{"formula": "4H-SiC", "case": "Zn substituting for Si, 4H polytype, charge 0, spin 1, on the hexagonal site of Si, about Cs symmetry, nucleus: C with 4 Si at 1.89 to 1.90 Å, 5.43 Å from the atom with the most spin, mean of 2 alike", "xc": "hybrid DFT (HSE06)", "isotropic ¹³C hyperfine coupling a [MHz]": 4.94, "axial ¹³C hyperfine coupling b (A∥ = a + 2b) [MHz]": 4.22, "net spin on the atom (in its Voronoi cell) [electrons]": 0.073, "net s spin on the atom (in its PAW sphere) [electrons]": 0.003, "net p spin on the atom (in its PAW sphere) [electrons]": 0.045}